Calculations on Sb4Sn7Ge (P2) with PET-OMAD-S (machine-learned potential) (remark: doubtful: the cell and its end members may not have kept one structure) yield an energy of mixing from SbSn2 and SbGe2 in the P2 structure of 3.361 meV/atom.